Computed values

| Crystal | Space group | Case | Functional | Remark | Result |
|---|---|---|---|---|---|
| otherwise uncovered (110) surface of AlAs | - | reaction H2(g) + CH3* → H* + CH4(g) (exchange with a surface group; the molecule's H atom bonds to the surface group's C atom, and the rest of the molecule stays on the surface) at a surface Al atom, a neighbouring As bears H, 1.36 nm² cell | ωB97M-V//r²SCAN+rVV10 | not checked against measurements | precursor-state adsorption energy before reaction (negative = bound) -0.16 eV; net reaction energy including product desorption, from separated reactants to separated products 0.17 eV; reaction energy to the adsorbed product state, referenced to the separated reactants, before desorption -0.15 eV; ΔE_des of the gaseous product 0.32 eV |
| NH2/NH-terminated β-Si3N4(0001) (6.0 NH2 nm⁻², 6.0 NH nm⁻²) | - | reaction N-H* + Ni(acac)2 → N-Ni(acac)* + Hacac (first ligand exchange), 1.50 nm² cell | rev-vdW-DF2//r²SCAN+rVV10 | r2SCAN+rVV10 missed its lab check on barriers; a spin crossing wasn't calculated; the path ends above the lowest product, and the step's own rise may be far lower | energetic span δE, max(Ej − Ei) with state j after state i, desorption included 1.82 eV |
| Al3 Ni2 | P-3m1, trigonal | vacancy-assisted Ir migration, on Ni's site, paired with a vacancy of Ni | optB86b-vdW on r²SCAN geometries | not checked against measurements; activation energies built on it missed their lab check | in-plane migration barrier, (001) plane 3.00 eV; upper bound on the migration barrier for three-dimensional diffusion 3.05 eV; highest saddle-point energy for solute jumps, relative to the most stable solute–vacancy pair 3.05 eV |
| amorphous In-Ga-Zn oxide (In:Ga:Zn = 1:4:1) | - | O atom (bonded to 3 Ga; 3.23 Å from the defect) at interstitial H (charge +1; as a hydroxyl; nearest metals Ga at 2.3 Å, Ga at 2.6 Å, In at 2.7 Å, Zn at 3.0 Å and Ga at 3.2 Å) | LAK on r²SCAN geometries | such values missed their lab check; a learned potential made the glass | ¹⁷O quadrupolar coupling constant C_Q 6.81 MHz |
| amorphous InGaZnO4 generated with a cooling rate of 3 K/ps | - | nearest metal to an H on metal at interstitial H (charge -1) | LAK ΔSCF on r²SCAN geometries | not checked against measurements; a learned potential made the glass; without the cell's charged background, about 0.2 eV higher per unit of positive charge; most sites include a lasting rearrangement of the glass; most sites probably have a lower form | ΔEB(In 3d) relative to the In average in the defect-free film (mean of 8 sites where the atom is In) -0.12 eV; lowest shift in In 3d core-electron binding energy (ΔCEBE) among 8 indium sites, measured from the indium mean in the defect-free film -0.38 eV; highest In 3d core-level shift among 8 In sites, relative to the mean In 3d binding energy of the defect-free film 0.54 eV; ΔEB(In 3d) averaged over the 3 sites with a first coordination shell of 4 O and 1 H, measured from the mean In value in the film without defects -0.21 eV; ΔEB(In 3d) averaged over the 4 sites with a first coordination shell of 5 O and 1 H, measured from the mean In value in the film without defects -0.21 eV |
| monoclinic ZrO2 | P21/c | Mg on Zr's site, net spin 2 μB at charge +2 and 1 μB at charge +1 | DD-r²SCAN + one-dimensional multiphonon theory with HSE06 coupling | the same atoms are lower as another defect; the host also self-traps holes; from an extrapolated curve; such values missed their lab check badly, and real capture can be far faster | direct multiphonon hole capture cross-section at 300 K, charge state +1 5.2e-17 cm² |
| 6-cation-layer rutile (P42/mnm) TiO2(100) slab in vacuum | - | 2×2 cell, with 1 × (3 O replaced by 2 N) on each face per 54 Å² cell | r²SCAN+rVV10 | not checked against measurements; the k-mesh can miss a band edge | E_vac − E_CBM(bulk) at the surface with the higher vacuum level 5.19 eV; electron affinity from the bulk CBM at the surface with the lower vacuum level 5.14 eV |
| bare Si(100) in the p(2×2) buckled-dimer reconstruction | - | C atom (bonded to 2 H, N and C; C-N 1.46 Å, C-C 1.53 Å; one of 2 alike) of intact adsorbed Hf(NEtMe)4, coverage 0.42 per nm² | HSE06 ΔSCF on r²SCAN+rVV10 geometries | not checked against measurements | shift in C 1s core binding energy relative to carbon attached to 2 H, N and another C in Hf(NMeEt)4 gas -0.28 eV |
| Al1 Sc1 | Pm-3m, cubic | vacancy-assisted Ga migration, starting from Ga on Sc's site and a vacancy of Sc, whose lowest pair has Ga moved to Al's site, rich limits set by the pure elements or spontaneous vacancies, ignoring other compounds | PBEsol on r²SCAN geometries | the same calculation in r2SCAN missed its lab check; the whole cell distorts, so it may depend on the cell's size; an upper bound; diffusion in real samples may be far faster | activation energy of diffusion with equilibrium vacancies, Sc-rich 2.28 eV; activation energy of diffusion with equilibrium vacancies, Al-rich 1.34 eV |
| short-circuited Mo(110)/Pca2_1-Hf0.5Zr0.5O2(001)/Mo(110) heterostructure | - | 8 cation planes thick, ordered alloy, bcc Mo strained to fit the film, abrupt single-domain model, polarization counted from cubic fluorite, with 1/2 H added for each outermost cation at its top interface, polarized away from the top interface | TASK on r²SCAN+rVV10 geometries | not checked against measurements | out-of-plane electric field E_film (negative if opposed to the polarization P) 0.0 MV/cm |
| pristine aluminum (111) substrate | - | surface Al atom (bonded to 8 Al, and to Sn of the adsorbate; 0.1 Å above the adsorbate-free surface's top heavy atom; one of 2 alike) beside reacted Sn(NMe2)4 (split into C6H18N3Sn (on Al) and C2H6N (on Al)), coverage 0.91 per nm² | RPBE ΔSCF on r²SCAN+rVV10 geometries | its lab check passed, but had no case like this; other products may be lower | Al 2p3/2 binding energy (referenced to the Fermi level, calibrated to one measured line) 72.56 eV; binding energy offset of the aluminum 2p3/2 photoemission peak from the substrate's own peak -0.08 eV |
| amorphous In-Ga-Zn oxide (In:Ga:Zn = 1:1:4) | - | Zn atom (bonded to 4 O; 2.82 Å from the defect) at interstitial H (charge -1; as H on metal; nearest metals Zn at 1.7 Å, In at 2.0 Å, Zn at 2.8 Å, In at 3.3 Å and Zn at 3.4 Å) | LAK on r²SCAN geometries | such values missed their lab check; a learned potential made the glass; usually not the lowest form at this charge | C_Q(⁶⁷Zn) 22.2 MHz |
| hydroxylated (101) face of α-cristobalite SiO2 with 4.9 OH nm⁻² present as single silanols | - | band of the Si-O stretch of O bonded to Hf and Si (mixed with the Hf-O stretch of O bonded to Hf and Si; one mode per cell) at the reacting site before the step Hf-O-H* + HfCl4 → Hf-O-HfCl3* + HCl (earlier: HfCl4 binds at O-H and loses Cl as HCl, then H2O replaces the grafted group's Cl with OH, releasing HCl (three times)), 1.6 nm² cell | rev-vdW-DF2 | not checked against measurements | infrared intensity per cell for polarization perpendicular to the surface 470 km/mol |
| Ia-3 In2O3 with 9.5×10²⁰ Te atoms/cm³ occupying 3.12% of the In positions | - | periodic array of neutral dopants, site beside 6 O, at the undoped r2SCAN lattice, site symmetry 3 | DFT-r2SCAN | the same calculation in HSE06 missed its lab check; another form is close in energy, and other methods may prefer it | spin-orbit correction to the optical effective mass m*_opt in a rigid-band model of the pristine host at equal electron density 0.0 % |
| the gas-phase oxidative addition Ir(acac)(CO) + PH3 → IrH(acac)(PH2)(CO) | - | acac: acetylacetonate | PW6B95-D3(BJ)//ωB97X-D3(BJ) | the same calculation in ωB97M-V missed its lab check on transition metals' reaction enthalpies | reaction enthalpy ΔHr (298 K) -195.9 kJ/mol |
| O(2×2)/Ru(0001) surface with hcp-site O at 1/4 ML coverage | - | surface Ru atom (bonded to H, O and 9 Ru, and to Si of the adsorbate; 1.0 Å below the adsorbate-free surface's top heavy atom) beside intact adsorbed SiH2(NEt2)2, coverage 0.57 per nm² | PBEsol ΔSCF on r²SCAN+rVV10 geometries | its lab check passed, but had no case like this; partly dissociated, with a bond stretched by over 18%; at best metastable, as a reacted form is lower; a bond of the surface opens | Ru 3d5/2 binding energy (referenced to the Fermi level, calibrated to one measured line) 280.14 eV; binding energy offset of the ruthenium 3d5/2 photoemission peak from the substrate's own peak 0.14 eV |
| amorphous In-Ga-O with In:Ga = 1:5 | - | Ga atom (bonded to 4 O; to 5 O without the defect; 3.85 Å from the defect) at an O vacancy holding one H (charge -1; as H on metal; the missing O was bonded to 3 Ga; nearest metals Ga at 2.0 Å, Ga at 2.2 Å, Ga at 2.2 Å, Ga at 3.4 Å and In at 3.5 Å) | DFT-r2SCAN | such values missed their lab check; a learned potential made the glass; it may ionize in a larger cell; metals trap two of the electrons, and in HSE06 such forms are almost never as stable as charge +1 | nuclear quadrupole coupling constant C_Q of ⁷¹Ga 29.9 MHz; electric field gradient asymmetry parameter 0.24 |
| monoclinic HfO2 | P21/c, monoclinic | N–Li complex (N_O–Li_i), charge -1, spin 1/2, on the O site with 4 Hf at a mean 2.20 Å, about C1 symmetry, nucleus: Hf with 7 O at 2.11 to 2.26 Å and 1 Li at 2.80 Å, with the most spin | r²SCAN on HSE06 geometries | hardly checked against measurements for such a metal; this charge is never the stable one; the orbital term is left out, and may be large; the isotropic part lacks core polarization | isotropic component of the ¹⁷⁷Hf hyperfine tensor -26.7 MHz; axial part (A∥ − A_iso)/2 of the ¹⁷⁷Hf hyperfine tensor 5.51 MHz |
| the reaction CH3C(N)NC* → CH2C(N)NC* + H* on Al/Ru-terminated RuAl(110) | - | - | RPBE//rev-vdW-DF2 | - | activation energy from the adsorbed reactant 1.19 eV |
| a single Ag adatom on Cu(111) under 1.5% of biaxial compression | - | - | RPBE | the same calculation in r2SCAN+rVV10 missed its lab check on metal adatoms | adatom adsorption energy, E_ads = E(slab+atom) − E(slab) − E(atom) -1.799 eV |
| an In vacancy with added 2 H near the interface of amorphous HfO2 on amorphous In2O3 | - | 3.0 Å into the amorphous In2O3 from interface 1 | TASK | one site in one model; one charge is only metastable; the glass itself may hold the carrier; includes a wider rearrangement of the stack; a broken-symmetry spin state; the same calculation in HSE06 missed its lab check | ε(+4/+3) − E_VBM, a-In2O3 -0.21 eV |
| single Na adatom on the Au(100) surface | - | - | DFT-PBEsol | the same calculation in r2SCAN+rVV10 missed its lab check on barriers | lowest hopping diffusion barrier 0.191 eV; adatom–substrate atom exchange barrier 0.809 eV |
| a free-standing (-111) film of 6 cation layers cut from monoclinic (P21/c) Hf0.5Zr0.5O2 | - | Hf and Zr in alternate planes, with 2 H2O taken up on each face, doped with 2 Y for Hf and 1 O vacancy per 44 Å² cell, dopants in the second cation layer at the face with the higher vacuum level before doping | r²SCAN+rVV10 | not checked against measurements | average effective coordination number (ECN) of yttrium atoms 6.9; mean yttrium bond length ⟨d⟩ 2.308 Å; average q_Bader(Y) 2.25 e; shortest interatomic distance d(Y–Y) 3.67 Å; distance from the O vacancy to the nearest Y atom 3.48 Å; mean per-bond change in bond vector at large distances from the dopants 0.07 Å |
| gas-phase dissociation Se(NH2)(NEt2)⁺ → Se(NEt2)⁺ + NH2 | - | - | ωB97M-V//ωB97X-D3(BJ) | not checked against measurements; the ion is at best metastable | energy of dissociation at 0 K 2.47 eV |
| Ge(001)-(2×1) with no spectator adsorbates around the reaction site | - | reaction PHC(CH3)3* → PC(CH3)3* + H* (decomposition of an adsorbed fragment; the group's H moves to a surface Ge atom that is three or more bonds from its site, and its P atom bonds to a surface Ge atom that is two bonds from its site) at the two atoms of one dimer (Ge-PHC(CH3)3 and Ge-H), 2.56 nm² cell | r²SCAN+rVV10 | - | product-state bond length of the newly formed H–Ge bond 1.54 Å; product-state bond length of the newly formed P–Ge bond 2.47 Å |
| gaseous Si(nBu)F2 | - | name: butyldifluorosilicon | binary-encounter-Bethe (BEB) theory on G0W0 levels//ωB97X-D3(BJ) | this method missed its lab check | total electron-impact ionization cross section at the peak 16.1 Å² |
| hexagonal La2O3 | P-3m1 | Si on La's site next to Sr on La's site, charge +1, spin 1/2, about C1 symmetry, nucleus: O with 1 Si at 1.65 Å and 2 La at 2.62 to 2.73 Å, 2.8 Å from the atom with the most spin | PBEsol on HSE06 geometries | a lower, rearranged state exists | a_iso(¹⁷O) -9.45 MHz; anisotropic part b of the ¹⁷O hyperfine interaction (A∥ = a_iso + 2b) -15.6 MHz; e²qQ/h for ¹⁷O -2.33 MHz; net spin within the atom's Voronoi cell 0.100 electrons |
| an O vacancy in amorphous Sn-Zn oxide (Sn:Zn = 2:1) | - | - | DFT-HSE06 | a learned potential made the glass; not checked against measurements; the RPA puts such levels lower in energy; some of its traps are shallow in r2SCAN, and may ionise in a larger cell | spread (1σ) of the +2/0 defect transition level over sites 0.45 eV; std. dev. of ε(+2/0) across sites, each charge state taken after any hop to lower energy 0.45 eV; site-to-site standard deviation of the ε(+2/0) charge-transition level, both charge states at the same site 0.25 eV |
| H3O⁺-assisted cleavage of the Sc–N bond by HF in water for the Sc(OH)F(H2O)-NHSc(OH)2(H2O) cluster model of ScN | - | 3 further explicit waters, etchant at 1 mol/L, its parts already together, a path on which the metal first binds the new group | ωB97M-V/SMD//B3LYP-D4 | this method missed its lab check; the change with temperature is unreliable; the metal has fewer neighbors than in many solids, so may react far more easily than its film; the metal may hold too few waters; ωB97M-V's barriers on metals are below measured ones; forms with a further bridge, which can be much lower, were left out | overall free-energy barrier ΔG‡ (80 °C, largest climb from the reactants or any earlier minimum) 60.3 kJ/mol; log10 of the per-bond transition state theory rate in s⁻¹ at 80 °C with 1 M preformed etchant complex 4.0 |
| otherwise H-covered C(001)-2×1 (diamond) | - | reaction H2O(g) → OH* + H* (dissociative adsorption) at the two atoms of one dimer (bare C and bare C), 1.01 nm² cell | rev-vdW-DF2//r²SCAN+rVV10 | r2SCAN+rVV10 missed its lab check on barriers | Ea from the adsorbed state 0.91 eV; transition-state energy relative to the separated reactants 0.60 eV; activation energy of the reverse reaction 3.42 eV |
| bixbyite In2O3 | - | Mo–O complex (Mo_In–O_i), charge +1, on the In site with 6 O at 2.13 to 2.23 Å, atom: Mo with 7 O at 1.80 to 2.41 Å, part of the defect | r²SCAN ΔSCF | such values missed their lab check, which had only other elements; less sure, as charge may have moved towards the hole | Mo 3d XPS chemical shift vs. Mo on the In site (q = +3) -0.82 eV; final-state relaxation contribution to the Mo 3d BE shift (reference: Mo on the In sublattice at charge +3) -0.03 eV |
| reaction CCCH2CHC(O)O* + O* → CCCH2CC(O)O* + OH* on the Ir(100) surface | - | - | RPBE//rev-vdW-DF2 | not checked against measurements | ΔE of reaction with adsorbates at infinite separation -0.42 eV |